{"formula": "gas-phase dissociative electron attachment e⁻ + AlCl(SMe) → AlCl⁻ + SMe", "xc": "ωB97M-V//ωB97X-D3(BJ)", "remark": "not checked against measurements", "0 K thermochemical threshold energy [eV]": 1.59}
{"formula": "dissociative attachment of a free electron to HfBr3 (gas phase, products HfBr2⁻ and Br)", "xc": "CCSD(T)//ωB97X-D3(BJ)", "remark": "not checked against measurements", "0 K thermochemical threshold energy [eV]": 2.97}
{"formula": "NiCl⁺ + OH + 2e⁻ channel in electron ionization of gas-phase NiCl(OH)", "xc": "ωB97M-V//ωB97X-D3(BJ)", "remark": "not checked against measurements", "0 K thermochemical threshold energy [eV]": 12.85}
{"formula": "the gas-phase ion-pair formation e⁻ + HfCl4(C2H4) → HfCl4⁻ + C2H4⁺ + e⁻", "xc": "PBE0-D3(BJ)//ωB97X-D3(BJ)", "remark": "not checked against measurements", "0 K thermochemical threshold energy [eV]": 9.29}
{"formula": "MnCl(CO)2⁺ + CO + 2e⁻ channel in electron ionization of gas-phase MnCl(CO)3", "xc": "r2SCAN-D4//ωB97X-D3(BJ)", "remark": "not checked against measurements", "0 K thermochemical threshold energy [eV]": 9.17}
{"formula": "OH⁻ formation from gaseous Ba(OH)2 by electron-induced ion-pair dissociation, leaving Ba(OH)⁺", "xc": "r2SCAN-D4//ωB97X-D3(BJ)", "remark": "not checked against measurements", "0 K thermochemical threshold energy [eV]": 7.25}
{"formula": "the gas-phase dissociative electron attachment e⁻ + InH(NMe2) → In(NMe2)⁻ + H", "xc": "r2SCAN-D4//ωB97X-D3(BJ)", "remark": "not checked against measurements", "0 K thermochemical threshold energy [eV]": 0.88}
{"formula": "the gas-phase dissociative ionization e⁻ + acnac → CH3C(O)CHC(CH3)NCH2 + H⁺ + 2 e⁻", "case": "parent molecule: the neutral radical of the 4-methylamino-3-penten-2-onato ligand", "xc": "B2GP-PLYP-D3(BJ)//ωB97X-D3(BJ)", "remark": "not checked against measurements", "0 K thermochemical threshold energy [eV]": 15.35}
{"formula": "H2O⁺ + InCl3 + 2e⁻ fragmentation channel of gas-phase InCl3(OH2) under electron impact", "xc": "PBE0-D3(BJ)//ωB97X-D3(BJ)", "remark": "not checked against measurements", "0 K thermochemical threshold energy [eV]": 13.17}
{"formula": "gas-phase EI fragmentation GaCl2(PH3) + e⁻ → [GaCl(PH3)]⁺ + Cl + 2e⁻", "xc": "B2GP-PLYP-D3(BJ)//ωB97X-D3(BJ)", "remark": "not checked against measurements", "0 K thermochemical threshold energy [eV]": 10.55}
{"formula": "gas-phase dissociative electron attachment e⁻ + AsH2(NEtMe) → AsH(NEtMe)⁻ + H", "xc": "CCSD(T)//ωB97X-D3(BJ)", "remark": "not checked against measurements", "0 K thermochemical threshold energy [eV]": 1.85}
{"formula": "gas-phase EI fragmentation CFClBrI + e⁻ → [CFBrI]⁺ + Cl + 2e⁻", "xc": "ωB97M-V//ωB97X-D3(BJ)", "0 K thermochemical threshold energy [eV]": 10.98}
{"formula": "gas-phase dissociative ionization e⁻ + HfCp(NMe2) → HfCp + NMe2⁺ + 2 e⁻", "xc": "PBE0-D3(BJ)//ωB97X-D3(BJ)", "remark": "not checked against measurements; a ground state's spin is unsure; the ion is taken intact, though it has a lower isomer", "0 K thermochemical threshold energy [eV]": 12.46}
{"formula": "gas-phase dissociative ionization e⁻ + BuPO3H2 → CH3CHCH2CH2P(O)(OH)2 + H⁺ + 2 e⁻", "case": "parent molecule: butylphosphonic acid", "xc": "ωB97M-V//ωB97X-D3(BJ)", "remark": "not checked against measurements", "0 K thermochemical threshold energy [eV]": 17.63}
{"formula": "gas-phase EI fragmentation CH2BrI + e⁻ → [CH2I]⁺ + Br + 2e⁻", "xc": "B2GP-PLYP-D3(BJ)//ωB97X-D3(BJ)", "remark": "this method's mean absolute error is over its lab check's limit", "0 K thermochemical threshold energy [eV]": 10.99}
{"formula": "H⁻ production by DEA to gas-phase RuH4 with RuH3 as the neutral fragment", "xc": "CCSD(T)//ωB97X-D3(BJ)", "remark": "not checked against measurements", "0 K thermochemical threshold energy [eV]": 2.26}